1. a-InZnO (In:Zn = 1:5), Zn atom (bonded to 5 O at 1.96 to 2.22 Å), pristine, quenched model 3: LAK on r2SCAN geometries (remark: such values missed their lab check; a learned potential made the glass) zinc-67 quadrupolar coupling C_Q -23.1 MHz
2. a-GaZnO (Ga:Zn = 1:5), Zn atom (bonded to 4 O; 3.98 Å from the defect) at an O vacancy (charge 0; the missing O was bonded to 5 Zn; nearest metals Zn at 1.9 Å, Zn at 2.0 Å, Zn at 2.1 Å, Zn at 2.4 Å and Zn at 2.6 Å): LAK on r2SCAN geometries (remark: such values missed their lab check; a learned potential made the glass; the sign means little, as η is near 1) zinc-67 quadrupolar coupling C_Q 24.6 MHz